clean (111)-oriented platinum surface, recoil ejection of Pt from the surface, outermost Pt, 9-fold Pt-Pt bonded to the surface, knocked at 25° to the outward normal with a random open azimuth, 10.52 eV recoil, single trajectory, 0.80 nm² slab cell, 0 K by r²SCAN molecular dynamics → outward z-displacement of Pt at time 163.2 fs 3.53 Å, outward z-displacement of Pt at time 206.59 fs 4.01 Å, outward z-displacement of Pt at time 263.84 fs 4.50 Å